First-principles data

MS2 gives the niobium titanium nitride NbTiN2 in P4/mmm, No. 123 (+1% biaxial strain parallel to (100)) a density of states within about 0.2 eV of the Fermi level of 0.442 states/eV per atom and a mean Fermi velocity of 8.066 10⁵ m/s. PBEsol predicts that a freestanding sheet of manganese monotelluride has a spin polarisation near the Fermi level of 60.13 % and a largest spin moment on one atom of 1.587 μB. LAK predicts that zinc-blende hafnium(III) nitride has a computed band gap of 0.00 eV. Experimentally, HfN (Fm-3m) has a band gap of 0 eV (a metal, no gap). PBE gives CrWN2 in P-6m2 (remark: not the ground state) a formation energy of -0.31 eV/atom. PBEsol gives the indium gallium aluminum nitride InGa2Al3N6 in P3m1, No. 156 (-1.6% biaxial strain parallel to (11-20)) an energy relative to the unstrained cell of 6.829 meV/atom and a mean in-plane stress, positive in tension of -5.782 GPa. GW (G0W0@PBE) predicts that Hf2SnPtS8 in P2/m has a computed smallest direct gap of 1.480 eV. LDA predicts that a freestanding sheet of BiSc3SeTe5 (remark: doubtful) has an ionization energy of 5.17 eV. SevenNet-l3i5 (machine-learned potential) predicts that cobalt ferrite in Fd-3m, No. 227 (pressurized to 5 GPa) has a volume of 10.3 Å³/atom. optB88-vdW gives intermetallic Co2Cu2Al in Imm2, No. 44 ([100] axis strained by -1.5%, remaining dimensions unchanged) a net magnetic moment of 0.47 μB/atom. PET-OMat-S (machine-learned potential) gives CdZnSSe in P3m1, No. 156 an elastic constant C44 of 18.86 GPa, a Poisson's ratio (Hill average) of 0.325, a longitudinal speed of sound in a polycrystal of 4.072 km/s, a transverse speed of sound in a polycrystal of 2.075 km/s and an elastic Debye temperature of 237.2 K. rev-vdW-DF2 gives PbSnSSe in Pm a computed smallest direct gap of 0.873 eV. PBE predicts that intermetallic CoRu3 in P-6m2, No. 187 (remark: doubtful) has a density of 11.51 g/cm³, a mean distance to the nearest neighbour of 2.600 Å, a lattice constant a of 2.669 Å, a lattice constant c of 8.467 Å and a mean distance from the Ru site to its 12 nearest neighbours of 2.650 Å. LDA gives the yttrium tantalum copper silicide YTaCu2Si4 in P4mm, No. 99 a density of states within about 0.2 eV of the Fermi level of 0.281 states/eV per atom. rev-vdW-DF2 predicts that HgSnS2 in P4mm (remark: doubtful) has a volume of 24.7 Å³/atom. MACE-MPA-0+D3(BJ) (machine-learned potential) predicts that Al5As3Sb2 in R3m has a shear modulus (Hill average) of 29.42 GPa, a Young's modulus (Hill average) of 77.92 GPa, an elastic constant C11 of 118.0 GPa, an elastic constant C12 of 51.38 GPa, an elastic constant C13 of 48.38 GPa and an elastic constant C33 of 132.6 GPa. MACE-MPA-0 (machine-learned potential) gives In4GaP2As3 in Imm2, No. 44 (+2% biaxial strain parallel to (100)) a volume of 28.0 Å³/atom.